Calculated properties

r²SCAN gives Rh [Fm-3m] (in hydrostatic tension) (remark: run without spin, though a magnetic state lies lower at the highest stress) a distance between the Rh-Rh neighbours that the load stretches most (at 0% mean linear strain) of 2.687 Å, a distance between the Rh-Rh neighbours that the load stretches most (at 0.8% mean linear strain) of 2.709 Å, a distance between the Rh-Rh neighbours that the load stretches most (at 2% mean linear strain) of 2.741 Å, a distance between the Rh-Rh neighbours that the load stretches most (at 4% mean linear strain) of 2.795 Å, a distance between the Rh-Rh neighbours that the load stretches most (at 6% mean linear strain) of 2.848 Å and a distance between the Rh-Rh neighbours that the load stretches most (at 8% mean linear strain) of 2.902 Å.